Computed values

Calculations on the (001) surface of Nb2PdTe6 in C2/m with r2SCAN+rVV10 yield a work function Φ of 5.1 eV.
With RPA, on RPBE's structures, we obtain for the (01-12) surface plane of tistarite (Ti<sub>2</sub>O<sub>3</sub>) (sites: 1) a RPA adsorption energy of CO of -0.56 eV.
Calculations on Sr<sub>3</sub>In(BO<sub>3</sub>)<sub>3</sub> in R-3, #148 with HSE06 yield a magnetization M of 0.0 Bohr magnetons per atom.
With r2SCAN+U, we obtain for MnSc2O4 in Fd-3m a frequency of the lowest-lying optic mode at the zone centre of 129 cm^-1.
Calculations on Ti<sub>2</sub>Si in P6<sub>3</sub>/mmc, #194 with r²SCAN yield a degree of elongation of the equilibrium particle shape of 1, an equilibrium crystal shape (ECS) flatness of 1.08, a dominant facet family's share of the equilibrium crystal shape (ECS) area of 49 %, an area-weighted mean surface energy from the Wulff construction of 2.014 J m⁻² and a ΔE<sub>f</sub> (5 nm particle) of -0.417 eV per atom.
With r²SCAN, we obtain for Mg<sub>2</sub>IrCu<sub>3</sub> in R-3m, #166 a mean linear thermal expansion coefficient at 300 K within the full quasi-harmonic approximation (r2SCAN) of 12.8 ppm/K and a fraction of the positive contribution to thermal expansion canceled by modes with negative Grüneisen parameters at 300 K (r2SCAN) of 2 %.
Calculations on the (221) surface plane of Fe<sub>5</sub>Ni<sub>3</sub> in Cmmm, #65 with r²SCAN (remark: on (221), O next to Fe, H to Fe and Ni) yield an E<sub>a</sub>(H<sub>2</sub>O* dissociation, r2SCAN) of 0.58 eV, an E<sub>FS</sub>(H<sub>2</sub>O dissociation, adjacent fragments, r²SCAN) of -1.46 eV and a r2SCAN transition-state energy for H<sub>2</sub>O dissociation of -0.011 eV.
With r2SCAN+rVV10, we obtain for Ag2Au3 in P4/m a computed band gap of 0.0 eV.
With r2SCAN+rVV10, we obtain for Ca2Pd2Sn in C2/c a volume of 22 Å³ per atom.
With the study of adsorption in HSE06+D4 (starting from r2SCAN+rVV10's structures), we obtain for the (100) surface plane of Cu<sub>2</sub>SnSeS<sub>2</sub> in Cmc2<sub>1</sub>, #36 (remark: at this coverage) an adsorption energy ΔE_H calculated with HSE06+D4 of 0.62 eV.
Calculations on CoAl<sub>4</sub> in Cmmm, #65 with r²SCAN yield a magnetization M of 0.0 Bohr magnetons per atom.
With r²SCAN, we obtain for TiAl2Si in I-4m2 a volume of 15 Å³ per atom.